Simulation summary

crystal	symmetry	system	theory	remark	result
Si–Si bond cleavage in the silicon cluster model SiH2(SiH3)-SiH3 by HF and acetic acid in aqueous solution	-	reactants plus 3 explicit H2O, preformed etchant complex conc. 1 M, associative mechanism	ωB97M-V/SMD//B3LYP-D4	this method missed its lab check	free energy of the pre-reaction complex with respect to the isolated reactants at 25 °C 38.6 kJ mol⁻¹; ΔG of the adduct intermediate with respect to the separate reactants at 25 °C 83.4 kJ mol⁻¹; Gibbs free energy of TS2 (Si–Si cleavage and H transfer) relative to the separated reactants at 25 °C 102.3 kJ mol⁻¹; G(product complex) − G(separated reactants) at 25 °C -56.4 kJ mol⁻¹
near-interfacial C atom occupying one Si site in a stack of SiO2 on the polar planes of 4H-SiC	-	0.8 Å into the 4H-SiC from interface 1, the Si face, (0001), of 4H-SiC against SiO2, at a site bonded to 3 C + 1 O	DFT-HSE06	one site in one model	net spin magnetic moment in charge state +2 0.00 μ_B; length of the shortest bond formed by the C atom, with C, in the +2 charge state 1.276 Å; intrinsic atomic orbital charge, C atom, q = +2 -0.36 e
La-doped wurtzite Al0.83Sc0.17N with La on 16.7% of cation sites	-	σ = 0, Al32Sc8La8N48 SQS (one configuration), homogeneous P reversal, wurtzite → h-BN-like → inverted wurtzite	DFT-r2SCAN	the same calculation in r2SCAN+rVV10 missed its lab check; real films switch at far lower fields	intrinsic switching field from the maximum slope of the energy path, forward 23.8 MV/cm; E_c,int from the path's maximum slope, backward direction 34.7 MV/cm
N on O's site in amorphous InGaZnO4	-	mean over sites	DFT-HSE06	a learned potential made the glass; not checked against measurements, and a related check on crystals missed	energy change on filling the oxygen vacancy from ½N2 (charge 0 before and -1 after, Fermi level at the conduction band edge, negative if favourable) 0.28 eV; energy change on filling the oxygen vacancy from ½N2 (charge +2 before and -1 after, Fermi level at the conduction band edge, negative if favourable) 0.17 eV
h-BN-like AlN with 16.7% Y substitution on the cation sublattice, layers constrained to be planar	-	relaxed lattice parameters and positions (zero stress), one Al40Y8N48 SQS, no configurational averaging	r2SCAN+rVV10	-	Q_Bader(Al), mean 2.51 e; Q_Bader(Y), mean 1.96 e; Q_Bader(N), mean -2.42 e
Ru(0001), with a quarter layer of O in hcp hollows (2×2)	-	reacted SOCl2 (split into OS (on Ru) and 2 × Cl (on Ru)), coverage 0.99 per nm²	r2SCAN on r2SCAN+rVV10 geometries	other products may be lower	WF after adsorption 5.70 eV
bcc Mo symmetric tilt Σ9 (221)/[1-10] GB with Zn solute	-	one solute per 0.89 nm² of boundary area	DFT-r2SCAN	this method missed its lab check	segregation energy at the most stable site, relative to a substitutional site in bulk Mo (negative = favorable segregation) -1.03 eV
single Co adatom on free-standing pristine graphene under 6% biaxial tensile strain	-	as adsorbed	r2SCAN+rVV10	the spin state depends on the k-mesh	Hirshfeld atomic spin moment, Co 1.35 μ_B; net spin moment 1 μ_B
Sn_Ga in free-standing monolayer GaS	-	-	DFT-HSE06	a lower bound, as the guest's own compounds aren't counted; not checked against measurements	E_form (neutral, Ga-rich, α-Sn reservoir) 2.16 eV; E_form (neutral, S-rich, α-Sn reservoir) 0.61 eV
methylated amorphous SiO2 with 2.8 × 10¹⁴ Si-CH3/cm² and 1.4 × 10¹⁴ OH/cm² (SiOCH model)	-	TiBr4 adsorbed, simulation cell cross-section 1.45 nm²	rev-vdW-DF2//r2SCAN+rVV10	not checked against measurements; one patch of a glass that a learned potential made; the slab may have a lower form	molecular ΔE_ads (negative for binding) -0.42 eV
Si	-	complex of substitutional Ge and an interstitial N atom (Ge_Si–N_i), charge -1, C1 symmetry, local vibrational mode: the 2nd highest of 2	RPBE at r2SCAN's lattice	-	harmonic mode frequency ω (64-site supercell, Brillouin zone sampled at one point) 664 1/cm
the aqueous oxidation of the Ge-Ge bond of Ge(GeH3)(OH)2-GeH3 (a cluster model of germanium) by peracetic acid	-	3 further explicit waters, etchant at 1 mol/L, multistep oxidation	r2SCAN-D4/SMD//B3LYP-D4	this method missed its lab check; ωB97M-V's barriers for Ge and SiGe are far above those from measured etch rates	Gibbs energy of activation at 25 °C taken as the largest increase from the reactants or any preceding minimum 62.0 kJ mol⁻¹; log10 of the per-bond transition state theory rate in s⁻¹ at 25 °C in 1 M etchant 1.9
Pt(PF3)2 dissociation into Pt(PF3) and PF3 on the Si-terminated (011) surface of PtSi (lattice axes b < a < c)	-	-	rev-vdW-DF2	-	platinum-phosphorus distance in the activated complex (bond being broken) 3.22 Å; ν_imag of the transition state (magnitude, slab frozen) 37 1/cm; net adsorbate charge at the transition state from Bader analysis -0.61 e; ZPE difference between transition state and initial state -0.03 eV
monoclinic (P21/c) ZrO2 with Mg on 9.38% of the cation sites and compensating vacancies on 4.69% of the O sites	-	stress-free, one quasi-random Zr29Mg3O61 cell	DFT-r2SCAN	not checked against measurements; a more distorted form of the stress-free polar phase is lower	total energy relative to the ferroelectric orthorhombic phase (Pca21) -42.7 meV per formula unit
BaOs2P2	I4/mmm	r2SCAN structure	r2SCAN + Boltzmann transport with a constant mean free path	not checked against measurements	Δρ_⊥/ρ_0 (orbital, averaged over three axes, Bλ = 100 T·nm) 0.50 %; Δρ_⊥/ρ_0 (orbital, averaged over three axes, Bλ = 1000 T·nm) 30 %; longitudinal orbital MR (three-axis average, field × mean free path = 100 T nm) 0.17 %; longitudinal orbital MR (three-axis average, field × mean free path = 1000 T nm) 5.0 %
removal of one neutral iodine atom from SiHBrI⁺ in vacuum to leave SiHBr⁺	-	-	ωB97M-V//ωB97X-D3(BJ)	not checked against measurements	ΔE_diss(0 K) 3.28 eV